Calculated properties

With r²SCAN on HSE06 geometries, we obtain for the carbon–carbon complex (CN–CSi) in beta-Si$_{3}$N$_{4}$ [P6$_{3}$/m] (charge +2, spin 1/2, on the N site with 3 Si at a mean 1.73 Å, about Cs symmetry, nucleus: N with 3 Si at 1.73 to 1.76 Å, 3.04 Å from the atom with the most spin, mean of 2 alike) (remark: in a test radical the isotropic part was over 25% off the all-electron value) an a$_{iso}$(¹⁴N) of 3.46 MHz and a ¹⁴N dipolar HFCC A$_{dip}$ (A∥ = A$_{iso}$ + 2A_dip) of 1.26 MHz.